Calculated properties

Task: estimate the HSE06-D3(BJ)//r2SCAN+rVV10 result for the reaction Hf* + 4 F* + 3 C2H6(g) → Hf vacancy + HfF(C2H5)3(g) + 3 HF(g) at a top Hf atom (originally bonded to 6 F; already out on the surface, 6.3 Å from its lattice site) on fluorinated m-HfO2(-111) with 18.3 F/nm² (surface: rebuilt, cell area: 1.31 nm²) (remark: r2SCAN+rVV10 missed its lab check on which materials etch; the surface has many rebuilt forms, and lower ones may exist; the surface is metastable, as it has a lower form).
Answer: overall reaction energy per atom removed 9.60 eV

Task: estimate the binary-encounter-Bethe (BEB) theory on G0W0 levels//ωB97X-D3(BJ) result for gaseous AlHEt (name: ethylhydridoaluminium) (remark: this method missed its lab check).
Answer: peak total electron-impact ionization cross section 10.4 Å²

Task: estimate the DFT-HSE06 result for Ir substituting for Si (Ir_Si) in beta-silicon nitride (charge 0, spin 1/2, about Cs symmetry, nucleus: Ir with 5 N at 1.86 to 2.49 Å, part of the defect and with the most spin) (remark: transition-metal guests' couplings missed their lab check; the orbital term is left out, and may be large; the isotropic part lacks core polarization; in a test radical the isotropic part was over 25% off the all-electron value).
Answer: axial ¹⁹³Ir hyperfine coupling b (A∥ = a + 2b) 21.0 MHz

Q: What does DFT-r2SCAN give for Ga2O3 (gallium(III) oxide) (space group R-3c, #167) (α-Al2O3 structure type, tensile axis ∥ [10-10], other σij = 0)?
A: The transverse strain (along [-12-10], at 1% tensile strain) is -0.4 %, the transverse strain (along [-12-10], at 2.5% tensile strain) is -1.0 %, the transverse strain (along [-12-10], at 5% tensile strain) is -2.1 %, the transverse strain (along [-12-10], at 7.5% tensile strain) is -3.3 %, the transverse strain (along [-12-10], at 8.8% tensile strain) is -3.9 % and the transverse strain (along [-12-10], at 10% tensile strain) is -4.6 %.

Task: estimate the binary-encounter-Bethe (BEB) theory on G0W0 levels//ωB97X-D3(BJ) result for gaseous SbO2F (name: fluorodioxoantimony) (remark: not checked against measurements).
Answer: electron energy at the peak of the ionization cross section 92 eV

Task: estimate the harmonic transition-state theory on RPBE//rev-vdW-DF2 result for the reaction Ni(tmeda)(C2H5)Cl* + H* → Ni(tmeda)Cl* + C2H6* on Al-terminated NiAl(100) (tmeda: tetramethylethylenediamine) (remark: a bond is so stretched that an adsorbate may be little more than its pieces; a pose with a barely broken bond is lower; an earlier saddle may be higher).
Answer: log10 of the forward rate constant in s⁻¹ (200 °C, per site at unit coverages) 11.1, log10 of the forward rate constant in s⁻¹ (300 °C, per site at unit coverages) 11.3 and log10 of the forward rate constant in s⁻¹ (400 °C, per site at unit coverages) 11.4

Q: What does rev-vdW-DF2 give for an ordered monolayer of the phosphonic acid C6H2F5O3P (R-PO(OH)2 → RPO3H* + H*, R = pentafluorophenyl, H* on a surface anion) on rutile SnO2, clean (110) surface (packing density 3.11 molecules/nm², 2 per supercell) (remark: not checked against measurements; sensitive to the slab's thickness; protons moved, so the layer isn't quite the equation's product)?
A: The reaction energy per molecule (from the uncoated surface and the gas, negative if favourable) is -3.49 eV and the reaction energy per area (from the uncoated surface and the gas, negative if favourable) is -10.9 eV/nm².

Task: estimate the ωB97M-V//ωB97X-D3(BJ) result for the gas-phase oxidative addition Ru(Me-amd)2(CO) + N2H4 → Ru(Me-amd)2(NH2)2(CO) (Me-amd: N,N'-dimethylacetamidinate) (remark: this method missed its lab check on activation energies; spin-contaminated).
Answer: activation enthalpy at 298 K (from separated reactants, singlet path) 162.1 kJ/mol

Task: estimate the HSE06 ΔSCF on r2SCAN+rVV10 geometries result for a C atom (bonded to H and 2 C; one of 3 alike) of intact adsorbed pyridine on bare, unpassivated (-111) surface of the monoclinic polymorph of ZrO2 (adsorbate coverage of 0.75 per nm²) (remark: not checked against measurements).
Answer: core-level C 1s binding-energy shift (relative to C bonded to H and 2 C in gaseous pyridine, a mean over 3 such atoms) 0.04 eV

Q: What does HSE06 on r2SCAN geometries give for substitutional As on the In site at the P-core 30° Shockley partial in InP (indium(III) phosphide) (space group F-43m, #216) (Burgers vector 1/6⟨112⟩, line along ⟨110⟩, glide plane (111), core structure: glide set, with its core atoms paired along the line, one defect per 16.7 Å of line) (remark: the same calculation in r2SCAN missed its lab check in Si)?
A: The binding energy to the dislocation (positive if they attract, Fermi level 0.55 eV above the valence band) is 0.50 eV and the binding energy to the dislocation (positive if they attract, Fermi level 1.29 eV above the valence band) is 0.93 eV.

Task: estimate the ωB97X-D3(BJ) result for the gas-phase oxidative addition IrCp + CH3OH → IrH(CH3O)Cp.
Answer: O-H distance (broken bond, in the product) 2.33 Å, O-H Mayer bond order (broken bond, in the product) 0.00, Ir-O distance (new bond in the product) 1.91 Å, Ir-O Mayer bond order (new bond in the product) 0.94, Ir-H distance (new bond in the product) 1.60 Å and Ir-H Mayer bond order (new bond in the product) 0.93

Q: What does PBEsol ΔSCF on r2SCAN geometries give for the B-Ga pair (B_Si–Ga_Si) in 4H-silicon carbide (4H polytype, charge 0, on the Si site with 4 C at 1.89 to 1.90 Å, atom: B with 4 C at 1.63 to 2.10 Å, part of the defect) (remark: such values missed their lab check, which had only other elements)?
A: The core-level B 1s binding-energy shift (relative to B on Si's site at charge -1) is 0.50 eV.

Q: What does RPBE//r2SCAN+rVV10 give for Ge(100) 2×1 with both atoms of every dimer bearing one H, and F in place of 6.3 H per nm² (1.28 nm² surface cell) (remark: r2SCAN+rVV10 missed its lab check on level shifts)?
A: The shift of the vacuum level from the unmodified surface (against the potential deep in the slab) is 2.25 eV.

Task: estimate the DFT-PBEsol result for a single In adatom on bare β-Mo2N(001) (unreacted with the surface) (remark: the same calculation in r2SCAN+rVV10 missed its lab check).
Answer: binding energy against the free atom (positive if bound) 3.21 eV

Task: estimate the DFT-r2SCAN result for vacancy-assisted diffusion of substitutional Nb on Ag sites in Ag (elemental silver) (space group Fm-3m, #225) (path: the lowest for long-range travel) (remark: a rival form or path lies close; the same calculation in PBEsol missed its lab check).
Answer: lowest principal value of the saddle's elastic dipole less the ground state's orientation average (positive if it expands the crystal) -2.7 eV, middle principal value of the saddle's elastic dipole less the ground state's orientation average (positive if it expands the crystal) 0.9 eV and highest principal value of the saddle's elastic dipole less the ground state's orientation average (positive if it expands the crystal) 5.3 eV

Task: estimate the DFT-r2SCAN result for Ru (ruthenium metal) (space group Fm-3m, #225) (under [100] uniaxial compressive stress) (remark: run without spin, though a magnetic state lies lower at the highest stress; past the first instability in r2SCAN).
Answer: strain energy (at 10% compressive strain) 173.4 meV/atom, strain energy (at 12% compressive strain) 253.5 meV/atom, strain energy (at 14% compressive strain) 343.2 meV/atom, strain energy (at 14.5% compressive strain) 368.4 meV/atom, strain energy (at 15% compressive strain) 390.1 meV/atom and strain energy (at 15.5% compressive strain) 413.5 meV/atom

Q: What does DFT-HSE06 give for interstitial C near the interface of nitrided SiO2 on the polar faces of 4H-SiC (1.2 Å into the amorphous SiO2 from interface 1, the Si face, (0001), of 4H-SiC against nitrided SiO2, bonded to 1 C + 1 H at charge +2, bonded to 1 C + 1 H + 2 Si at charge -2) (remark: one site in one model; the defect moves or rebonds away from this site; this method missed its lab check)?
A: The isotropic C-13 hyperfine coupling of the atom with the most spin (charge state -1) is 65.5 MHz.

Task: estimate the binary-encounter-Bethe (BEB) theory on G0W0 levels//ωB97X-D3(BJ) result for gaseous Te(OH) (name: hydroxotellurium) (remark: not checked against measurements).
Answer: total electron-impact ionization cross section at 70 eV 7.36 Å², total electron-impact ionization cross section at 100 eV 6.92 Å², total electron-impact ionization cross section at 200 eV 5.28 Å², total electron-impact ionization cross section at 500 eV 3.02 Å² and total electron-impact ionization cross section at 1000 eV 1.81 Å²

Q: What does DFT-r2SCAN give for Al on La's site next to F on O's site in hexagonal La2O3 (space group P-3m1) (charge +1, on the O site with 6 La at 2.73 Å) (remark: such values missed their lab check)?
A: The initial-state O 1s binding-energy shift from the perfect crystal (mean over 2 atoms 1.8 Å from the defect's centre) is 0.20 eV, the initial-state O 1s binding-energy shift from the perfect crystal (one atom 3.2 Å from the defect's centre) is 0.19 eV, the initial-state O 1s binding-energy shift from the perfect crystal (one atom 3.3 Å from the defect's centre) is 0.30 eV, the initial-state O 1s binding-energy shift from the perfect crystal (one atom 3.4 Å from the defect's centre) is 0.14 eV, the initial-state O 1s binding-energy shift from the perfect crystal (one atom 3.5 Å from the defect's centre) is 0.09 eV and the initial-state O 1s binding-energy shift from the perfect crystal (mean over 2 atoms 3.6 Å from the defect's centre) is -0.22 eV.

Q: What does DFT-PBEsol give for the band of the rock of SiH2 bonded to two O (mixed with the bend of OH bonded to Ga and Si; one mode per cell) at the reacting site after the step O-SiH2(NHtBu)* + H2O → O-SiH2(OH)* + tBuNH2 (earlier: SiH2(NHtBu)2 binds at O-H and loses NHtBu as tBuNH2) on OH-terminated amorphous InGaZnO4 (6.9 OH nm⁻²) (cell area 1.2 nm²) (remark: not checked against measurements; one small patch, and a learned potential made the glass; the product may have lower forms)?
A: The infrared intensity (per cell, field normal to the surface) is 18 km/mol.

Task: estimate the r2SCAN+rVV10 result for the reaction Si-H + CH3OH → Si-OCH3 + H2 of one molecule with one Si-H bond in Si40C44H60 model of a-SiC:H at 42 at% H (typical Si–H bond (1.48 Å), Si coordinated by 1 H + 1 C + 2 Si, leaving H bonded to 1 Si) (remark: this method missed its lab check on reaction energies; the glass is a bond-switching model).
Answer: free energy of reaction (each gas at 1 bar, with the by-product removed to the gas, 25 °C) 0.37 eV, free energy of reaction (each gas at 1 bar, with the by-product removed to the gas, 400 °C) 0.63 eV and free energy of reaction (each gas at 1 bar, with the by-product removed to the gas, 900 °C) 0.93 eV

Task: estimate the r2SCAN+rVV10 result for the reaction O-AlBr2* + H2O → O-AlBr(OH)* + HBr (co-reactant's ligand exchange; following O-H* + AlBr3 → O-AlBr2* + HBr; the grafted Al is bonded to one O and one OH of the surface) on α-cristobalite SiO2(101) with a single-silanol surface concentration of 4.9 × 10¹⁴ cm⁻² (1.63 nm² supercell).
Answer: change in the cell's outward dipole (after the step, with any gaseous product gone, from the surface before the step) -0.01 e Å

Task: estimate the binary-encounter-Bethe (BEB) theory on G0W0 levels//ωB97X-D3(BJ) result for gaseous RuMe4 (name: tetramethylruthenium) (remark: not checked against measurements).
Answer: electron-impact ionization rate coefficient (Maxwellian electrons, kT = 2 eV) 9.9e-16 m³/s, electron-impact ionization rate coefficient (Maxwellian electrons, kT = 3 eV) 6.4e-15 m³/s, electron-impact ionization rate coefficient (Maxwellian electrons, kT = 5 eV) 3.5e-14 m³/s and electron-impact ionization rate coefficient (Maxwellian electrons, kT = 10 eV) 1.6e-13 m³/s

Q: What does PW6B95-D3(BJ)//ωB97X-D3(BJ) give for the gas-phase ligand-exchange reaction InHF2 + SiH4 → InH2F + SiH3F (remark: not checked against measurements)?
A: The activation enthalpy at 298 K (from separated reactants, singlet path) is -2.6 kJ/mol.

Task: estimate the PBEsol on HSE06 geometries result for Ni on Y's site in cubic Y2O3 (space group Ia-3) (charge 0, spin 1/2, on the Y site with 6 O at a mean 2.28 Å, about Ci symmetry, nucleus: Ni with 4 O at 2.00 Å, part of the defect and with the most spin) (remark: transition-metal guests' couplings missed their lab check; the orbital term is left out, and may be large).
Answer: axial ⁶¹Ni hyperfine coupling b (A∥ = a + 2b) -62.9 MHz

Task: estimate the DFT-r2SCAN result for the B-Ga pair (B_Al–Ga_Al) in w-aluminum nitride (charge +1, C1 symmetry, local vibrational mode: the 2nd highest of 2).
Answer: harmonic wavenumber 954 cm-1 and harmonic wavenumber (¹⁰B in place of ¹¹B at the defect's B) 982 cm-1

Task: estimate the DFT-r2SCAN result for an O atom (bonded to 1 In and 3 Zn at 1.93 to 2.16 Å) (the lower in coupling of 2 such) in amorphous In-Ga-Zn oxide (In:Ga:Zn = 5:1:6) (defect-free, quenched sample 6) (remark: such values missed their lab check; a learned potential made the glass).
Answer: quadrupole coupling C_Q of ¹⁷O 1.63 MHz and field-gradient asymmetry η 0.80

Q: What does optB88-vdW//rev-vdW-DF2 give for the breakup of adsorbed BOC(CF3)(CHC(CF3)(O)) into surface-bound hfac and one B adatom on the iridium (100) surface (hfac: hexafluoroacetylacetonate) (remark: the same calculation in rev-vdW-DF2 missed its lab check)?
A: The activation barrier from the adsorbed reactant is 1.12 eV.

Task: estimate the DFT-r2SCAN result for interstitial O near the a-Al2O3/a-InGaZnO4 interface (0.9 Å from interface 2 in a-Al2O3, bonded to 2 O for q = +2 and to 3 Al for q = -2) (remark: one site in one model; the glass itself may hold the carrier; not converged with the cell's size; the same calculation in HSE06 missed its lab check).
Answer: transition level above valence band of amorphous InGaZnO4 (0/-2) 1.24 eV

Q: What does RPBE + harmonic transition-state theory on rescaled r2SCAN geometries and vibrations give for migration of the O interstitial in NbSi2 (niobium disilicide) (space group P6222, #180) (fastest direction, in the (001) plane, at 1 bar O2, assuming a dilute solution and no compound formation) (remark: not checked against measurements; reaching this path from the most stable site may cost more)?
A: The log10 of the permeability in atoms/(m s) (100 °C) is 9.3, the log10 of the permeability in atoms/(m s) (400 °C) is 12.7 and the log10 of the permeability in atoms/(m s) (800 °C) is 14.5.

Q: What does r2SCAN+rVV10 + harmonic transition-state theory on rescaled r2SCAN geometries and vibrations give for migration of the P interstitial in MoSi2 (molybdenum disilicide) (space group I4/mmm, #139) (kick-out path with P replacing lattice Si, fastest axis [001], PH3 and H2 partial pressures of 1 bar each, dilute limit, compound formation neglected) (remark: not checked against measurements)?
A: The log10 of the permeability in atoms/(m s) (100 °C) is -68.7, the log10 of the permeability in atoms/(m s) (400 °C) is -27.5 and the log10 of the permeability in atoms/(m s) (800 °C) is -8.2.

Task: estimate the HSE06 on r2SCAN geometries result for an In atom (bonded to 7 O; 3.64 Å from the defect) at an O vacancy holding one H (charge +1; as H on metal; the missing O was bonded to 3 In and 1 Zn; nearest metals In at 2.1 Å, In at 2.2 Å, In at 2.6 Å, Zn at 3.3 Å and In at 3.4 Å) in amorphous In-Zn oxide (In:Zn = 5:1) (remark: such values missed their lab check, which had only other elements; a learned potential made the glass).
Answer: quadrupole coupling C_Q of ¹¹⁵In 197 MHz